DFT results

Crystal	Symmetry	System	Functional	Remark	Result
CoNiAl2(100) surface	#51	film thickness 6.1 Å	DFT (PBEsol)	-	DOS within ~0.2 eV of E_F 0.598 states/eV per atom
RuPt	Pmn21	-	optB88-vdW	-	DOS within ~0.2 eV of E_F 1.217 states/eV per atom
AlCu(10-10) surface	#166	film thickness 6.3 Å	AM05	-	DOS within ~0.2 eV of E_F 0.320 states/eV per atom
MgZn2-type BaMg2(10-10) surface	-	film thickness 11.2 Å	AM05	-	DOS within ~0.2 eV of E_F 0.840 states/eV per atom
SrSnP	#129	-	PW91	-	DOS within ~0.2 eV of E_F 0.261 states/eV per atom
ZrSnS2Se2	#6	-	rev-vdW-DF2	-	DOS within ~0.2 eV of E_F 0.177 states/eV per atom
CaCoNiAs2	I-4m2	(100) surface, 8.0 Å film	DFT (PBEsol)	-	DOS within ~0.2 eV of E_F 0.658 states/eV per atom; spin polarisation in the vicinity of the Fermi level -2.95 %; maximum atom-resolved spin moment 0.292 Bohr magnetons
Cr	-	(001) film, about 10 Å thick, with iron in place of the outermost chromium	WC	doubtful	DOS within ~0.2 eV of E_F 1.010 states/eV per atom; spin polarisation in the vicinity of the Fermi level -21.33 %; maximum atom-resolved spin moment 1.875 Bohr magnetons
TaNbW2Si8(010) surface	#35	film thickness 4.0 Å	DFT (PBEsol)	-	DOS within ~0.2 eV of E_F 0.915 states/eV per atom
Ge2SiC	R3m	-	DFT-LDA	-	DOS within ~0.2 eV of E_F 0.143 states/eV per atom; average electron speed at the Fermi level 4.462 10⁵ m/s
TaNbN2(100) surface	#44	film thickness 5.8 Å	DFT-LDA	-	DOS within ~0.2 eV of E_F 0.616 states/eV per atom
L11 CoPt(11-20) surface	#166	film thickness 4.1 Å	DFT (PBE)	-	DOS within ~0.2 eV of E_F 1.517 states/eV per atom; spin polarisation in the vicinity of the Fermi level -76.22 %; maximum atom-resolved spin moment 2.075 Bohr magnetons